Computed values

| formula | space group | method | result |
|---|---|---|---|
| SnLi₂Se₃ | Cc, No. 9 | r2SCAN+rVV10 | net magnetization 0.00 μB per atom |
| AgLaSi | P6̄2m, No. 189 | r²SCAN | mass per unit volume 6.63 g/cm^3; ΔE vs. competing phases 59 meV per atom; cohesion energy 4.39 eV per atom; density of states at the Fermi energy 0.11 per eV per atom |